Calculated properties

compound	system	functional	shortest bond from adsorbate C to surface Rh [Å]	longest C-C bond length within the adsorbate [Å]
chd adsorbed on Rh(111) precovered with 1.9 (EtCp) per nm²	1.57 nm² cell, chd: 1,3-cyclohexadiene	rev-vdW-DF2	2.11	1.53